Task: estimate the r2SCAN+rVV10 result for the band of the bend of SiH bonded to Ge and two Si (2 modes per cell) at the reacting site before the step Cl* + H* → HCl(g) (at two bonded surface atoms (Si-Cl and Ge-H)) on otherwise H-covered Si(110) (1.3 nm² cell) (remark: not checked against measurements; this method's intensities are noisy on Si and Ge, and weak ones by twofold or more).
Answer: infrared intensity per cell for polarization perpendicular to the surface 1.5 km/mol